non-crystalline Ta2O5 with 4.7 surface OH groups per square nanometer, reaction O-H* + Ru(EtCp)2 → O-Ru(EtCp)* + EtCpH (Ru(EtCp)2 = bis(ethylcyclopentadienyl)ruthenium) at a full inhibitor layer of acetylacetone (enol) (bound by Hacac + OH* → C5H7O2* + H2O; 3.1 per nm²), less one molecule per cell,, 1.27 nm² cell, gas at 10 Pa
functional: transition-state theory on HSE06-D3(BJ)//r2SCAN+rVV10
remark: not checked against measurements; a lower path may exist; one patch of a glass that a learned potential made; the slab has a lower form; with estimated vibrations
kB T² d ln k/dT for the reaction from the adsorbed state at 250 °C: 2.58 eV
log10(k/s⁻¹) from the adsorbed state at 250 °C: -12.8
decadic logarithm of the reverse reaction rate constant, k in s⁻¹, at 250 °C: 2.0
log10 of the fraction of impinging molecules that react at 250 °C: -20.5

bare W(110), reaction HfCl4 → HfCl3* + Cl* at a full inhibitor layer of 1,2,4-triazole (bound by triazole → C2H3N3*; 2.7 per nm²), less one molecule per cell,, 1.48 nm² cell, gas at 10 Pa
functional: transition-state theory on r2SCAN+rVV10
remark: not checked against measurements; an unconfirmed saddle; with estimated vibrations
kB T² d ln k/dT for the reaction from the adsorbed state at 250 °C: 0.17 eV
log₁₀ of the Arrhenius prefactor for the surface reaction starting from the adsorbed state, in s⁻¹, at 250 °C: 13.1
log10(k/s⁻¹) from the adsorbed state at 250 °C: 11.5
decadic logarithm of the reverse reaction rate constant, k in s⁻¹, at 250 °C: 12.4
log10(forward TOF / s⁻¹) at 250 °C, without the back reaction: 4.1

non-crystalline Al2O3 with 7.2 surface OH groups per square nanometer, reaction OH* + HCOOH → O2CH* + H2O, 1.11 nm² cell, gas at 10 Pa
functional: transition-state theory on HSE06-D3(BJ)//r2SCAN+rVV10
remark: r2SCAN+rVV10 missed its lab check on sticking probabilities; includes a surface proton's move; one patch of a glass that a learned potential made; the slab has a lower form; with estimated vibrations
kB T² d ln k/dT for the reaction from the adsorbed state at 250 °C: 0.29 eV
log10(k/s⁻¹) from the adsorbed state at 250 °C: 10.3

clean Mo(110) surface, reaction MoO2Cl2 → MoO2Cl* + Cl* at a full inhibitor layer of 1,3-dimethylimidazol-2-ylidene (bound by IMe → C5H7N2* + ½ H2; 2.6 per nm²), 1.54 nm² cell, gas at 10 Pa
functional: transition-state theory on rev-vdW-DF2//r2SCAN+rVV10
remark: not checked against measurements; an unconfirmed saddle; the inhibitors move aside, over an unknown barrier; with estimated vibrations
kB T² d ln k/dT for the reaction from the adsorbed state at 400 °C: 0.22 eV
log10(k/s⁻¹) from the adsorbed state at 400 °C: 11.6
decadic logarithm of the reverse reaction rate constant, k in s⁻¹, at 400 °C: -0.9
log10 of the fraction of impinging molecules that react at 400 °C: 0.0

non-crystalline HfO2 with 6.7 surface OH groups per square nanometer, reaction O-H* + Hf(NMe2)4 → O-Hf(NMe2)3* + HNMe2 (Hf(NMe2)4 = tetrakis(dimethylamido)hafnium) at a full inhibitor layer of methoxytrimethylsilane (bound by SiMe3(OMe) + H* → SiC3H9* + CH4O; 2.5 per nm²), 1.19 nm² cell, gas at 10 Pa
functional: transition-state theory on optB88-vdW//r2SCAN+rVV10
remark: not checked against measurements; a surface atom is drawn up, over an unknown barrier; one patch of a glass that a learned potential made; the top may be a constrained point on the way into the layer; with estimated vibrations
kB T² d ln k/dT for the reaction from the adsorbed state at 250 °C: 1.48 eV
log10(k/s⁻¹) from the adsorbed state at 250 °C: -4.4
decadic logarithm of the reverse reaction rate constant, k in s⁻¹, at 250 °C: 5.3
log10 of the fraction of impinging molecules that react at 250 °C: -13.4

hydroxylated (0001) face of hexagonal La2O3 at an areal OH density of 10.0 nm⁻², reaction O-H* + SiMe3(NMe2) → O-SiMe3* + HNMe2 (SiMe3(NMe2) = (dimethylamino)trimethylsilane), 1.20 nm² cell, gas at 10 Pa
functional: transition-state theory on HSE06-D3(BJ)//r2SCAN+rVV10
remark: r2SCAN+rVV10 missed its lab check on sticking probabilities; the slab has a lower form; the surface has many forms, and lower ones may exist
kB T² d ln k/dT for the reaction from the adsorbed state at 250 °C: 0.96 eV
log10(k/s⁻¹) from the adsorbed state at 250 °C: 1.5
decadic logarithm of the reverse reaction rate constant, k in s⁻¹, at 250 °C: -9.0
log10 of the fraction of impinging molecules that react at 250 °C: -8.3

non-crystalline SiO2 with 4.1 surface OH groups per square nanometer, reaction C11H19O2* + H2O → Hthd + OH* at a full inhibitor layer of 2,2,6,6-tetramethyl-3,5-heptanedione (enol) (bound by Hthd + OH* → C11H19O2* + H2O; 1.4 per nm²), 1.45 nm² cell, gas at 10 Pa
functional: transition-state theory on optB88-vdW//r2SCAN+rVV10
remark: r2SCAN+rVV10 missed its lab check on layers' densities and losses; one patch of a glass that a learned potential made; the reference surface relaxed to a lower form; the slab has a lower form
kB T² d ln k/dT for the reaction from the adsorbed state at 250 °C: 1.11 eV
log10(k/s⁻¹) from the adsorbed state at 250 °C: 0.5
decadic logarithm of the reverse reaction rate constant, k in s⁻¹, at 250 °C: 2.1
Arrhenius desorption energy E_des of the gaseous product, T = 250 °C: 0.90 eV
log10 of the desorption rate constant of the gaseous product in s⁻¹ at 250 °C: 9.5
log10 of the fraction of impinging molecules that react at 250 °C: -11.5

clean TiN(100), reaction PhNMe2 → C8H10N* + H* (by C-H scission, on the surface's metal atoms; PhNMe2 = N,N-dimethylaniline), 1.16 nm² cell, gas at 10 Pa
functional: transition-state theory on r2SCAN+rVV10
remark: this method missed its lab check on sticking probabilities
kB T² d ln k/dT for the reaction from the adsorbed state at 250 °C: 1.46 eV
log₁₀ of the Arrhenius prefactor for the surface reaction starting from the adsorbed state, in s⁻¹, at 250 °C: 12.6
log10(k/s⁻¹) from the adsorbed state at 250 °C: -1.5
decadic logarithm of the reverse reaction rate constant, k in s⁻¹, at 250 °C: 6.2
log10 of the fraction of impinging molecules that react at 250 °C: -7.2

bare Cu(111), reaction HfCl4 → HfCl3* + Cl* at a full inhibitor layer of pyridine (bound by pyridine → C5H4N* + ½ H2; 4.7 per nm²), 1.48 nm² cell, gas at 10 Pa
functional: transition-state theory on rev-vdW-DF2//r2SCAN+rVV10
remark: not checked against measurements; the inhibitors move aside, over an unknown barrier; with estimated vibrations
kB T² d ln k/dT for the reaction from the adsorbed state at 250 °C: 1.16 eV
log10(k/s⁻¹) from the adsorbed state at 250 °C: 1.6
decadic logarithm of the reverse reaction rate constant, k in s⁻¹, at 250 °C: 10.7
log10(forward TOF / s⁻¹) at 250 °C, without the back reaction: -8.5

clean TiSi2(001) with the C54 structure, reaction H2 → H* + H*, 1.57 nm² cell, gas at 10 Pa
functional: transition-state theory on r2SCAN+rVV10
remark: this method missed its lab check on barriers; the slab has a lower form
kB T² d ln k/dT for the reaction from the adsorbed state at 250 °C: 0.27 eV
log₁₀ of the Arrhenius prefactor for the surface reaction starting from the adsorbed state, in s⁻¹, at 250 °C: 12.5
log10(k/s⁻¹) from the adsorbed state at 250 °C: 9.8
decadic logarithm of the reverse reaction rate constant, k in s⁻¹, at 250 °C: 9.1
log10 of the fraction of impinging molecules that react at 250 °C: -1.7

amorphous Si3N4 with 4.3 NH2 and 4.3 NH per nm², reaction N-H* + Ta(NMe2)5 → N-Ta(NMe2)4* + HNMe2 (Ta(NMe2)5 = pentakis(dimethylamido)tantalum), 1.16 nm² cell, gas at 10 Pa
functional: transition-state theory on HSE06-D3(BJ)//r2SCAN+rVV10
remark: r2SCAN+rVV10 missed its lab check on sticking probabilities; its edge-sharing tetrahedra may be unusually reactive; one patch of a glass that a learned potential made; the slab has a lower form
kB T² d ln k/dT for the reaction from the adsorbed state at 250 °C: 0.56 eV
log10(k/s⁻¹) from the adsorbed state at 250 °C: 6.3
decadic logarithm of the reverse reaction rate constant, k in s⁻¹, at 250 °C: 7.2
log10 of the fraction of impinging molecules that react at 250 °C: -2.6

bare Ru(0001), reaction Ru(tmm)(CO)3 → Ru(tmm)(CO)2* + CO* (Ru(tmm)(CO)3 = tricarbonyl(trimethylenemethane)ruthenium) at a full inhibitor layer of (dimethylamino)trimethylsilane (bound by SiMe3(NMe2) → SiC5H14N* + ½ H2; 1.9 per nm²), 1.57 nm² cell, gas at 10 Pa
functional: transition-state theory on optB88-vdW//r2SCAN+rVV10
remark: not checked against measurements; from a constrained structure, not a true saddle; the inhibitors move aside, over an unknown barrier; the top may be a constrained point on the way into the layer; with estimated vibrations
kB T² d ln k/dT for the reaction from the adsorbed state at 250 °C: 1.02 eV
log10(k/s⁻¹) from the adsorbed state at 250 °C: 2.3
decadic logarithm of the reverse reaction rate constant, k in s⁻¹, at 250 °C: -16.9
log10 of the fraction of impinging molecules that react at 250 °C: -12.6

hydroxylated monoclinic ZrO2 (-111) surface with a bridging OH density of 4.5 nm⁻², reaction Ru(chd)(CO)3 → Ru(chd)(CO)2* + CO (Ru(chd)(CO)3 = tricarbonyl(1,3-cyclohexadiene)ruthenium), 1.33 nm² cell, gas at 10 Pa
functional: transition-state theory on rev-vdW-DF2//r2SCAN+rVV10
remark: this method missed its lab check on sticking probabilities
kB T² d ln k/dT for the reaction from the adsorbed state at 250 °C: 1.30 eV
log10(k/s⁻¹) from the adsorbed state at 250 °C: 0.3
decadic logarithm of the reverse reaction rate constant, k in s⁻¹, at 250 °C: 8.1
log10 of the fraction of impinging molecules that react at 250 °C: -12.7

Cu2O(100) with 5.6 bridging OH per nm² (a model of copper's native oxide), reaction O-H* + HfCl4 → O-HfCl3* + HCl at a full inhibitor layer of bis(dimethylamino)dimethylsilane (bound by SiMe2(NMe2)2 + H* → SiC4H12N* + C2H7N; 1.4 per nm²), 1.43 nm² cell, gas at 10 Pa
functional: transition-state theory on optB88-vdW//r2SCAN+rVV10
remark: not checked against measurements; with estimated vibrations
kB T² d ln k/dT for the reaction from the adsorbed state at 250 °C: 1.06 eV
log10(k/s⁻¹) from the adsorbed state at 250 °C: 2.9
decadic logarithm of the reverse reaction rate constant, k in s⁻¹, at 250 °C: 10.5
log10 of the fraction of impinging molecules that react at 250 °C: -0.8

Si(100)-(2×1) with two H per dimer, one on each dimer atom, reaction PH2(tBu) → PH(tBu)* + H* (opening one of the surface's Si-Si bonds; PH2(tBu) = (tert-butyl)phosphine), 1.18 nm² cell, gas at 10 Pa
functional: transition-state theory on rev-vdW-DF2//r2SCAN+rVV10
remark: this method missed its lab check on sticking probabilities
kB T² d ln k/dT for the reaction from the adsorbed state at 250 °C: 1.05 eV
log10(k/s⁻¹) from the adsorbed state at 250 °C: 2.0
decadic logarithm of the reverse reaction rate constant, k in s⁻¹, at 250 °C: 1.1
log10(forward TOF / s⁻¹) at 250 °C, without the back reaction: -7.7